Calculated properties

| formula | space group | method | result |
|---|---|---|---|
| CaF5Mn | C2/c | r2SCAN+U | pressure derivative of the band gap -11.9 meV/GPa; computed derivative of the band gap with respect to ln V 0.89 eV; computed volume deformation potential of the minimum direct band gap 0.32 eV; logarithmic volume derivative of the magnetic moment 0.12; bulk modulus 75.2 GPa |
| Li7O8RbSi2 | C2/m | r²SCAN | pressure derivative of the band gap 83.2 meV/GPa; computed derivative of the band gap with respect to ln V -5.77 eV; computed volume deformation potential of the minimum direct band gap -6.48 eV; bulk modulus 69.4 GPa |
| Al2SSe3Zn | P1 | r²SCAN | pressure derivative of the band gap 107 meV/GPa; computed derivative of the band gap with respect to ln V -4.97 eV; bulk modulus 46.4 GPa |
| Sr3Mn2O7 | I4/mmm | r2SCAN+U | pressure derivative of the band gap 29.4 meV/GPa; computed derivative of the band gap with respect to ln V -4.46 eV; computed volume deformation potential of the minimum direct band gap -4.46 eV; logarithmic volume derivative of the magnetic moment 0.43; bulk modulus 152 GPa |
| K4Mg3H10 | I4/mmm | r²SCAN | pressure derivative of the band gap 109 meV/GPa; computed derivative of the band gap with respect to ln V -3.30 eV; computed volume deformation potential of the minimum direct band gap -1.25 eV; bulk modulus 30.4 GPa |
| Cs2In2O16Te6 | P-1 | r²SCAN | pressure derivative of the band gap 2.0 meV/GPa; computed derivative of the band gap with respect to ln V -0.06 eV; computed volume deformation potential of the minimum direct band gap 0.17 eV; bulk modulus 28.1 GPa |
| chalcopyrite cadmium silicon diarsenide | I-42d | r²SCAN | pressure derivative of the band gap 102 meV/GPa; computed derivative of the band gap with respect to ln V -6.98 eV; computed volume deformation potential of the minimum direct band gap -6.98 eV; bulk modulus 68.4 GPa |
| AuGeLa3S7 | P63 | r²SCAN | pressure derivative of the band gap -23.9 meV/GPa; computed derivative of the band gap with respect to ln V 1.58 eV; computed volume deformation potential of the minimum direct band gap 1.61 eV; bulk modulus 66.0 GPa |